{"compound": "SnZrS2Se2", "space_group": "P-3m1", "system": "hafnium dopant on a tin site (HfSn), 1 in 4", "method": "HSE06+D3(BJ)", "calculated largest eigenvalue gap in the neighborhood of the Fermi level [eV]": 0.362, "calculated E_gap (HOMO-LUMO) [eV]": 0.362}